Calculated properties

According to r2SCAN, Ba2PdCuSb2 (space group P-6m2) has a phonon resistivity ρ_ph parallel to c at T = 300 K of 8882 μΩ-cm and an electron mean free path at 300 K of 13.88 nm.

At the r2SCAN level, Sc4N2SbTe (space group P-6m2) (remark: doubtful) shows a phonon resistivity ρ_ph parallel to c at T = 300 K of 355.2 μΩ-cm.